Simulation summary

Task: estimate the r²SCAN+rVV10 with HSE06 band edges result for 1L-PtSe₂ on a Hf(101̄0) electrode (remark: the sheet didn't stay whole; this method failed a lab check: a barrier's change between two contacts, against spectra).
Answer: n-type Schottky barrier height 1.68 eV and p-type Schottky barrier height 0.0621 eV

Task: estimate the r²SCAN with HSE06 band edges result for Ta/ZnSe(001) (remark: this method failed a lab check: a barrier's change between two contacts on one III–V crystal; this method failed a lab check: a barrier's change between two nitrides or other such compounds on Si or Ge).
Answer: n-type Schottky barrier height 1.30 eV and p-type Schottky barrier height 0.995 eV

Q: What does r²SCAN with HSE06 band edges give for TaSi₂/Si(110)?
A: The n-type Schottky barrier height is 0.492 eV and the p-type Schottky barrier height is 0.627 eV.
When TaSi2 on Si is measured, the Schottky barrier for electrons is 600 meV (n-type) and the Schottky barrier for holes is 0.52 eV (p-type).

Task: estimate the r²SCAN+rVV10 with HSE06 band edges result for a Mo(110)/Gd₃GaO₆(110) Schottky contact (remark: this method failed a lab check: a barrier's change between two metals on one substrate; 4f levels left out).
Answer: n-type Schottky barrier height 1.64 eV and p-type Schottky barrier height 3.68 eV

Q: What does r²SCAN+rVV10 with HSE06 band edges give for a Ti₂C(111)/InSe(0001) (P6̄m2) Schottky contact (remark: this method failed a lab check: a barrier's change between two metals on one substrate)?
A: The n-type Schottky barrier height is 0.704 eV and the p-type Schottky barrier height is 0.397 eV.

Q: What does r²SCAN+rVV10 with HSE06 band edges give for a TiTc(111)/TiS₂(0001) Schottky contact, coincidence cell 2 (remark: this method failed a lab check: a barrier's change between two metals on one substrate)?
A: The n-type Schottky barrier height is 0.242 eV and the p-type Schottky barrier height is 0.372 eV.

Task: estimate the r²SCAN+rVV10 with HSE06 band edges result for a TiN(100)/Ba₂PCl(101̄4) Schottky contact (remark: this method failed a lab check: a barrier's change between two metals on one substrate).
Answer: n-type Schottky barrier height 0.447 eV and p-type Schottky barrier height 1.37 eV

Task: estimate the r²SCAN+rVV10 with HSE06 band edges result for an Au(111)/MgIn₂S₄(100) Schottky contact (remark: this method failed a lab check: a barrier's change between two metals on one substrate).
Answer: n-type Schottky barrier height 0.483 eV and p-type Schottky barrier height 2.24 eV

Q: What does r²SCAN with HSE06 band edges give for CoSi2 on CdS(0001) (remark: this method failed a lab check: a barrier's change between two contacts on one III–V crystal; this method failed a lab check: a barrier's change between two nitrides or other such compounds on Si or Ge)?
A: The n-type Schottky barrier height is 0.507 eV and the p-type Schottky barrier height is 1.66 eV.

Q: What does r²SCAN+rVV10 with HSE06 band edges give for an Al(110)/Cu₃NbS₄(110) Schottky contact, coincidence cell 3 (remark: this method failed a lab check: a barrier's change between two metals on one substrate)?
A: The n-type Schottky barrier height is 0.977 eV and the p-type Schottky barrier height is 1.60 eV.

Task: estimate the r²SCAN with HSE06 band edges result for Ag/BAs(001) (remark: this method failed a lab check: a barrier's change between two contacts on one III–V crystal; this method failed a lab check: a barrier's change between two nitrides or other such compounds on Si or Ge).
Answer: n-type Schottky barrier height 1.50 eV and p-type Schottky barrier height 0.259 eV

Task: estimate the r²SCAN with HSE06 band edges result for Cd/InGaP₂(001) (remark: this method failed a lab check: a barrier's change between two contacts on one III–V crystal; this method failed a lab check: a barrier's change between two nitrides or other such compounds on Si or Ge).
Answer: n-type Schottky barrier height 1.27 eV and p-type Schottky barrier height 0.462 eV